DFT results

| Crystal | System | Method | Remark | C_Q(⁷¹Ga) [MHz] | Asymmetry parameter η of the electric field gradient tensor |
|---|---|---|---|---|---|
| a-In-Ga-O (cation ratio In:Ga = 3:1) | Ga atom (bonded to 4 O; to 5 O without the defect; 2.35 Å from the defect) at an O vacancy (charge 0; the missing O was bonded to 2 In and 2 Ga; nearest metals Ga at 1.7 Å, In at 2.3 Å, Ga at 2.4 Å, In at 2.5 Å and Ga at 3.5 Å) | r2SCAN | such values missed their lab check; a learned potential made the glass; the structure isn't a minimum in HSE06; it may ionize in a larger cell | 15.9 | 0.60 |
| amorphous Ga2O3 | Ga atom (bonded to 4 O; 3.79 Å from the defect) at an O vacancy holding one H (charge -1; as H on metal; the missing O was bonded to 3 Ga; nearest metals Ga at 1.4 Å, Ga at 1.7 Å, Ga at 2.1 Å, Ga at 3.1 Å and Ga at 3.5 Å) | r2SCAN | such values missed their lab check; a learned potential made the glass; metals trap two of the electrons | 14.1 | 0.80 |